First-principles data

Crystal, System, Functional, Bader charge on C in the ground state [e], "Bader atomic charge q(C) in the core-hole final state, hole charge counted [e]", Gain in QTAIM electron population of the adsorbate due to the core hole (exaggerates the charge transfer), Range of initial-state C 1s core-level shifts among like atoms (max − min) [eV]
α-cristobalite SiO2(101) with 4.9 single silanols per nm², "C atom (in a molecule with no bond to the surface; bonded to 3 H and C; one of 3 alike) of intact adsorbed tBuCOOH, coverage 0.61 per nm²", r2SCAN on r2SCAN+rVV10 geometries, 0.09, -1.09, 0.05, 0.10